At the DD-PBE0 on HSE06 geometries level, the Ru interstitial (Ru_i) in baddeleyite-type hafnium oxide (charge +2, spin 1, about Ci symmetry, nucleus: Hf with 7 O at 2.03 to 2.23 Å, 3.8 Å from the atom with the most spin, mean of 2 alike) (remark: hardly checked against measurements for such a metal; the ground state is unsure; the isotropic part lacks core polarization) shows a Hf-177 isotropic HFCC of 3.91 MHz and an axial part (A∥ − A_iso)/2 of the ¹⁷⁷Hf hyperfine tensor of 0.43 MHz.
According to r²SCAN on HSE06 geometries, the vacancy–F complex (V_O–F_O) in ordered Hf0.5Zr0.5O2 (space group No. 7) (polar orthorhombic phase, Hf and Zr in alternate (001) planes, charge 0, spin 1/2, on the O site with 2 Hf and 1 Zr at a mean 2.11 Å and the O site with 2 Hf and 2 Zr at a mean 2.19 Å, about C1 symmetry, nucleus: Hf with 5 O at 2.09 to 2.22 Å and 1 F at 2.19 Å, 3.21 Å from the atom with the most spin) (remark: hardly checked against measurements for such a metal; the orbital term is left out, and may be large; the isotropic part lacks core polarization) has a Hf-177 isotropic HFCC of -22.3 MHz and an axial part (A∥ − A_iso)/2 of the ¹⁷⁷Hf hyperfine tensor of 4.76 MHz.
According to PBEsol on HSE06 geometries, a Hf-site vacancy (V_Hf) in zircon-type hafnium silicate (charge +1, spin 1/2, about C1 symmetry, nucleus: Hf with 8 O at 2.11 to 2.29 Å, 4.22 Å from the atom with the most spin) (remark: the state is in doubt; the isotropic part lacks core polarization) has a Hf-177 isotropic HFCC of -1.66 MHz and an axial part (A∥ − A_iso)/2 of the ¹⁷⁷Hf hyperfine tensor of 0.20 MHz.